Calculated properties

r2SCAN ΔSCF on r2SCAN+rVV10 geometries gives a surface Si atom (bonded to 4 O, and to O of the adsorbate; 1.0 Å below the adsorbate-free surface's top heavy atom; one of 2 alike) beside intact adsorbed Si(nPr)(OMe)3 on dried amorphous SiO2 surface with strained, exposed Si and a free OH density of 1.4 nm⁻² (coverage 0.69 per nm²) (remark: its lab check passed, but had no case like this; one small patch, and a learned potential made the glass; the surface is metastable, as it has a lower form) a core-level Si 2p3/2 binding energy (from the vacuum level of the adsorbate-free surface, calibrated to one measured line) of 109.41 eV, a core-level Si 2p3/2 binding-energy shift (relative to the substrate's own line) of 0.60 eV, an initial-state part of the Si 2p3/2 shift (relative to the substrate's own line) of 0.84 eV and a final-state (screening) part of the Si 2p3/2 shift (relative to the substrate's own line) of -0.24 eV.

PBEsol ΔSCF on r2SCAN+rVV10 geometries gives a surface Si atom (bonded to 3 Si, and to O and Ru of the adsorbate; 1.2 Å below the adsorbate-free surface's top heavy atom) beside reacted RuO4 (split into O2Ru (on Si) and 2 × O (on Si)) on Si(100)-(2×1), with one H on each dimer atom (coverage 0.85 per nm²) (remark: its lab check passed, but had no case like this; other products may be lower) a core-level Si 2p3/2 binding energy (from the vacuum level of the adsorbate-free surface, calibrated to one measured line) of 104.84 eV and a core-level Si 2p3/2 binding-energy shift (relative to the substrate's own line) of 0.85 eV.

r2SCAN ΔSCF on r2SCAN+rVV10 geometries gives a surface Si atom (bonded to 3 Co and 2 Si, and to Cl and Ti of the adsorbate; level with the adsorbate-free surface's top heavy atom; one of 2 alike) beside intact adsorbed TiCl4 on (111)-oriented CoSi2 with a bare surface ending in the atomic planes Si, Co, Si (coverage 0.91 per nm²) (remark: its lab check passed, but had no case like this; at best metastable, as a reacted form is lower) a core-level Si 2p3/2 binding energy (from the Fermi level, calibrated to one measured line) of 99.51 eV, a core-level Si 2p3/2 binding-energy shift (relative to the substrate's own line) of 0.12 eV, an initial-state part of the Si 2p3/2 shift (relative to the substrate's own line) of 0.19 eV and a final-state (screening) part of the Si 2p3/2 shift (relative to the substrate's own line) of -0.07 eV.

HSE06 ΔSCF on r2SCAN+rVV10 geometries gives a surface Si atom (bonded to 4 N, and to O of the adsorbate; 1.7 Å below the adsorbate-free surface's top heavy atom) beside intact adsorbed O3 on a-Si3N4 with 4.3 NH2/nm² and 4.3 NH/nm² (coverage 0.86 per nm²) (remark: its lab check passed, but had no case like this; one small patch, and a learned potential made the glass; the surface is metastable, as it has a lower form; at best metastable, as a reacted form is lower) a core-level Si 2p3/2 binding energy (from the vacuum level of the adsorbate-free surface, calibrated to one measured line) of 105.69 eV and a core-level Si 2p3/2 binding-energy shift (relative to the substrate's own line) of 0.42 eV.